Calculated properties

At the RPBE level, a (10-14) slab of Pa2ZrN3 in P-3m1, #164 shows an adsorption energy of N by RPBE of -1.16 eV.